DFT results

[r2SCAN meta-GGA] Nb2Mo4Ge3C3 (space group C2/c): electrons per atom (filled shells, Nb 4d) = 4.1, band centre from the Fermi level (filled shells, Nb 4d) = -3.67 eV, electrons per atom (filled shells, Mo 4d) = 5.2, band centre from the Fermi level (filled shells, Mo 4d) = -3.53 eV, electrons per atom (filled shells, Ge 4s) = 1.4, band centre from the Fermi level (filled shells, Ge 4s) = -9.21 eV
[r2SCAN meta-GGA] orthorhombic Co2 Sc2 Ti1 (space group No. 71): electrons per atom (filled shells, Sc 3d) = 1.8, band centre from the Fermi level (filled shells, Sc 3d) = -1.82 eV, electrons per atom (filled shells, Ti 3d) = 3.0, band centre from the Fermi level (filled shells, Ti 3d) = -1.79 eV, electrons per atom (filled shells, Co 3d) = 8.0, band centre from the Fermi level (filled shells, Co 3d) = -1.94 eV
[r2SCAN meta-GGA] monoclinic La3 N1 O1 Se2 (space group No. 12): electrons per atom (filled shells, La 5d) = 1.6, band centre from the valence band top (filled shells, La 5d) = -2.18 eV, electrons per atom (filled shells, La 4f) = 0.2, band centre from the valence band top (filled shells, La 4f) = -1.15 eV, electrons per atom (filled shells, O 2p) = 4.7, band centre from the valence band top (filled shells, O 2p) = -2.58 eV
[r2SCAN meta-GGA] SrCa2Pd6Pt3 (space group R-3m): electrons per atom (filled shells, Pd 4d) = 9.4, band centre from the Fermi level (filled shells, Pd 4d) = -2.79 eV, electrons per atom (filled shells, Pt 5d) = 9.2, band centre from the Fermi level (filled shells, Pt 5d) = -2.64 eV
[r2SCAN meta-GGA] hexagonal Cu1 In1 Zr1 (space group No. 186): electrons per atom (filled shells, Zr 4d) = 3.0, band centre from the Fermi level (filled shells, Zr 4d) = -1.88 eV, electrons per atom (filled shells, Cu 3d) = 9.6, band centre from the Fermi level (filled shells, Cu 3d) = -3.30 eV, electrons per atom (filled shells, In 5s) = 1.2, band centre from the Fermi level (filled shells, In 5s) = -6.08 eV
[r²SCAN+rVV10] orthorhombic Br3 Cd1 Cl1 Rb2 (space group No. 71): electrons per atom (filled shells, Rb 4p) = 6.0, band centre from the valence band top (filled shells, Rb 4p) = -9.09 eV, electrons per atom (filled shells, Cd 4d) = 10, band centre from the valence band top (filled shells, Cd 4d) = -6.93 eV, electrons per atom (filled shells, Br 4p) = 5.7, band centre from the valence band top (filled shells, Br 4p) = -0.86 eV
[r2SCAN meta-GGA] monoclinic P1 Ru1 V1 (space group No. 11): electrons per atom (filled shells, V 3d) = 3.9, band centre from the Fermi level (filled shells, V 3d) = -1.76 eV, electrons per atom (filled shells, Ru 4d) = 7.3, band centre from the Fermi level (filled shells, Ru 4d) = -3.14 eV, electrons per atom (filled shells, P 3p) = 3.6, band centre from the Fermi level (filled shells, P 3p) = -5.22 eV
[r2SCAN meta-GGA] monoclinic O11 Yb2 Zr4 (space group No. 8): electrons per atom (filled shells, O 2p) = 4.9, band centre from the valence band top (filled shells, O 2p) = -2.49 eV
[r2SCAN meta-GGA] tetragonal Cu3 Sc1 Y2 (space group No. 123): electrons per atom (filled shells, Y 4d) = 2.3, band centre from the Fermi level (filled shells, Y 4d) = -2.00 eV, electrons per atom (filled shells, Sc 3d) = 1.9, band centre from the Fermi level (filled shells, Sc 3d) = -1.86 eV, electrons per atom (filled shells, Cu 3d) = 9.7, band centre from the Fermi level (filled shells, Cu 3d) = -3.23 eV
[r2SCAN meta-GGA] orthorhombic Ge4 La3 Pd2 Zn2 (space group No. 71): electrons per atom (filled shells, Zn 3d) = 9.9, band centre from the Fermi level (filled shells, Zn 3d) = -7.73 eV, electrons per atom (filled shells, Ge 4s) = 1.4, band centre from the Fermi level (filled shells, Ge 4s) = -8.71 eV, electrons per atom (filled shells, Ge 4p) = 3.2, band centre from the Fermi level (filled shells, Ge 4p) = -2.66 eV
[r2SCAN meta-GGA] Ag2Zn2Al (space group C2/c): electrons per atom (filled shells, Ag 4d) = 9.8, band centre from the Fermi level (filled shells, Ag 4d) = -5.69 eV, electrons per atom (filled shells, Zn 3d) = 10, band centre from the Fermi level (filled shells, Zn 3d) = -7.96 eV, electrons per atom (filled shells, Al 3p) = 3.1, band centre from the Fermi level (filled shells, Al 3p) = -3.80 eV
[r2SCAN meta-GGA] Ti5NbSb2 (space group P-4m2): electrons per atom (filled shells, Ti 3d) = 3.0, band centre from the Fermi level (filled shells, Ti 3d) = -1.42 eV, electrons per atom (filled shells, Nb 4d) = 4.6, band centre from the Fermi level (filled shells, Nb 4d) = -1.75 eV, electrons per atom (filled shells, Sb 5s) = 1.5, band centre from the Fermi level (filled shells, Sb 5s) = -10.66 eV